First-principles data

compound  space group  system  method  remark  equilibrium activation energy of diffusion by Ta vacancies, from its most stable site (Ta-rich) [eV]  equilibrium activation energy of diffusion by Ta vacancies, from its most stable site (N-rich) [eV]
tantalum nitride (TaN)  P-62m  Cu impurity, chemical-potential range limited by precipitation of the pure elements or by vacancies forming spontaneously, without other compounds as competing phases  PBEsol on r2SCAN geometries  the same calculation in r2SCAN missed its lab check; may not be converged with the cell's size; this route is in doubt  6.94  4.25